Simulation summary

Q: What does r2SCAN with spin–orbit coupling give for monoclinic FePd₂Pt₈ [C2/m]?
A: The Fe orbital moment for magnetization along [0.16 0 1] is 0.072 μB and the Fe orbital moment for magnetization along [4 0 1̄] is 0.068 μB.

Task: estimate the r2SCAN+rVV10 result for monoclinic BiBr₂Cl [C2/m].
Answer: average frequency weighted by the Bi partial VDOS 80 1/cm, average frequency weighted by the Br partial VDOS 93 1/cm and average frequency weighted by the Cl partial VDOS 142 1/cm

Task: estimate the r²SCAN result for Cs3SrHg2F9 [P-3m1].
Answer: mercury electric field gradient (Vzz) 0.43 ×10²¹ V/m² and EFG asymmetry parameter η at the Hg site 0.00

Task: estimate the r2SCAN with HSE06 band edges result for interstitial Cu in MgO [Fm-3m] (in the growth that favours it most) (remark: further charges may be stable).
Answer: formation energy (EF = Eg/2) 6.91 eV

Q: What does r2SCAN with HSE06 band edges give for a La-on-Ba substitution (LaBa) in monoclinic RbBaScSi₃O₉ [P2₁/c] (optimal growth conditions for forming the defect) (remark: further charges may be stable)?
A: The formation energy at the VBM for charge state +1 is -3.69 eV.

Task: estimate the r²SCAN result for the 189Os Mössbauer parameters of trigonal PbMgOsO₆ [P312].
Answer: nuclear quadrupole coupling constant of osmium 4.42 mm/s, osmium electric field gradient (Vzz) 6.20 ×10²¹ V/m² and EFG asymmetry parameter η at the Os site 0.00

Q: What does HSE06 give for the random-alloy phase of Bi₈Te₆.₇₅Se₂.₂₅ [R3̄m]?
A: The theoretical energy gap is 0.0 eV.

Task: estimate the r²SCAN result for CrPt3Cu2 [Cmmm].
Answer: chromium electric field gradient (Vzz) -0.24 ×10²¹ V/m², EFG asymmetry parameter η at the Cr site 0.22, absolute value of eQV_zz/h at the chromium nucleus 0.873 MHz and highest ν_NQR(Cr) 0.440 MHz

Q: What does r²SCAN give for Ca2Mg3Au2 [C2/m]?
A: The absolute value of eQV_zz/h at the gold nucleus is 128 MHz and the highest ν_NQR(Au) is 67.2 MHz.

Task: estimate the HSE06 result for the Se-Ga pair (SeAs–GaAs) in gallium monoarsenide (remark: shallow levels aren't counted).
Answer: maximum stable charge 1 e and lowest stable net charge -1 e

Task: estimate the r²SCAN result for VCrMn2 [Fm-3m] (remark: may be wrong, to judge by measurements).
Answer: stiffness constant D in the magnon dispersion E = Dq² 10200 meV Å² and exchange constant A 74 pJ/m

Q: What does r2SCAN with spin–orbit coupling give for electron transport in monoclinic BiSbTe₃ [P2/m] (remark: The undoped crystal's own electrons and holes change the coefficient by 10 μV/K or more up to 10¹⁹ per cm³ at 300 K, up to 10¹⁹ at 600 K and up to 10²⁰ at 900 K, and the second set's often at heavier doping and lower temperature too. Those values, of which some even have their sign reversed, hang on the gap, and on giving electrons and holes the same relaxation time. r2SCAN usually makes a gap too narrow. HSE06 gives these bands a gap of 0.12 eV)?
A: The absolute Seebeck coefficient S(T = 300 K) at doping level N = 1e+18 cm⁻³ is -15 μV K⁻¹.

Q: What does r2SCAN with HSE06 band edges give for the Ti self-interstitial (Tiᵢ) in hexagonal barium metatitanate [P6₃/mmc] (optimal growth conditions for forming the defect) (remark: further charges may be stable; The perfect crystal gains by a distortion that a defect or a carrier set off in another calculation, so it is probably unstable at 0 K, and these numbers are for the undistorted form)?
A: The formation energy at the VBM for charge state +4 is -9.04 eV and the formation energy at the VBM for charge state +3 is -6.48 eV.

Task: estimate the r2SCAN+rVV10 with HSE06 band edges result for BN (0001) (P6₃/mmc) grown on Bi₂Te₃ (0001) (R3̄m).
Answer: valence band step from Bi₂Te₃ to BN -1.68 eV and conduction band step from Bi₂Te₃ to BN 3.74 eV

Q: What does r²SCAN give for Ba2Au6SnSb [C2/m]?
A: The EFG asymmetry parameter η at the Ba site is 0.13.

Task: estimate the r²SCAN result for the 197Au Mössbauer parameters of tetragonal MnPd₆Au [P4/mmm].
Answer: quadrupolar splitting for Au 0.15 mm/s, gold electric field gradient (Vzz) 1.40 ×10²¹ V/m² and EFG asymmetry parameter η at the Au site 0.00

Q: What does HSE06 with spin–orbit coupling give for positive charge carriers (holes) in triclinic potassium orthogermanate [P1̄] (remark: The holes are so heavy that they may hop rather than move in bands, which the calculation assumes)?
A: The peak τ-scaled power factor σS²/τ at 300 K is 5.7 ×10¹⁰ W/(m K² s), the peak τ-scaled power factor σS²/τ at 600 K is 5.6 ×10¹⁰ W/(m K² s) and the peak τ-scaled power factor σS²/τ at 900 K is 4.8 ×10¹⁰ W/(m K² s).

Q: What does r2SCAN+rVV10 shifted to the HSE06 gap give for C26H6F4N4S4 [P-1]?
A: The refractive index n (λ = 589 nm) is 1.24.

Q: What does r²SCAN give for the 193Ir Mössbauer parameters of orthorhombic Eu₂RhIrSn₄ [Amm2]?
A: The quadrupolar splitting for Ir is -1.80 mm/s, the iridium electric field gradient (Vzz) is -11.1 ×10²¹ V/m² and the EFG asymmetry parameter η at the Ir site is 0.58.

Task: estimate the r²SCAN result for the 197Au Mössbauer parameters of monoclinic Ta₃Nb₄Au₂ [C2/m].
Answer: quadrupolar splitting for Au 1.24 mm/s, gold electric field gradient (Vzz) 11.5 ×10²¹ V/m² and EFG asymmetry parameter η at the Au site 0.35

Task: estimate the r²SCAN result for the 197Au Mössbauer spectrum of ZrPd5Au2 [Pbam].
Answer: quadrupolar splitting for Au -1.03 mm/s, gold electric field gradient (Vzz) -9.63 ×10²¹ V/m² and EFG asymmetry parameter η at the Au site 0.17

Task: estimate the r²SCAN result for hexagonal Ti₃Ir₃Ge₂Si [P6̄2m].
Answer: absolute value of eQV_zz/h at the iridium nucleus 99.3 MHz, highest ν_NQR(Ir) 56.0 MHz, germanium electric field gradient (Vzz) -0.08 ×10²¹ V/m², absolute value of eQV_zz/h at the germanium nucleus 0.372 MHz and highest ν_NQR(Ge) 0.062 MHz

Q: What does r2SCAN+rVV10 give for monoclinic Sn(NH₂)₂F₂ [C2/m] (T/K = 300)?
A: The phonon frequency below which 90% of the heat is carried is 359 1/cm.

Task: estimate the r²SCAN result for tetragonal NbIr₂Pt [P4/mmm].
Answer: iridium electric field gradient (Vzz) 5.19 ×10²¹ V/m² and EFG asymmetry parameter η at the Ir site 0.64

Task: estimate the r²SCAN result for Na4MnNp3N8 [P-1].
Answer: energy above the convex hull 40 meV per atom

Q: What does r2SCAN+rVV10 give for the 197Au Mössbauer parameters of rhombohedral NiAu₃Bi₈ [R3̄]?
A: The quadrupolar splitting for Au is -0.31 mm/s, the gold electric field gradient (Vzz) is -2.84 ×10²¹ V/m² and the EFG asymmetry parameter η at the Au site is 0.46.

Q: What does r2SCAN with spin–orbit coupling give for tetragonal LaTeCl [P4/nmm] (remark: The undoped crystal's own electrons and holes change the coefficient by 10 μV/K or more up to 10¹⁹ per cm³ at 900 K, and the second set's often at heavier doping and lower temperature too. Those values hang on the gap, and on giving electrons and holes the same relaxation time. r2SCAN usually makes a gap too narrow. HSE06 gives these bands a gap of 0.89 eV)?
A: The undoped electrical conductivity over relaxation time along the a axis at 300 K is 2e-06 ×10¹⁸ per Ω m s and the σc/τ (undoped, 300 K) is 1.3e-06 ×10¹⁸ per Ω m s.

Q: What does r2SCAN+rVV10 give for the 1L MoTe₂/Ag (100) interface?
A: The vacuum level shift on adding the 2D layer is -0.103 eV.

Task: estimate the r2SCAN with spin–orbit coupling result for orthorhombic Ag₄Bi₂O₅ [Pnna].
Answer: undoped Seebeck coefficient at 900 K -590 μV K⁻¹

Task: estimate the r²SCAN result for monoclinic BaSr₄Ni [C2/c].
Answer: absolute value of eQV_zz/h at the nickel nucleus 3.54 MHz and highest ν_NQR(Ni) 1.78 MHz

Q: What does r²SCAN give for cubic RbBaFeH₆ [F4̄3m]?
A: The energy above the convex hull is 2 meV per atom, the crystal binding energy relative to isolated atoms is 2.72 eV per atom and the ρ is 3.65 g/cm3.

Task: estimate the r2SCAN with spin–orbit coupling result for orthorhombic Cr₂CoB₂ [Immm].
Answer: orbital moment of Cr for c-axis magnetisation -0.002 μB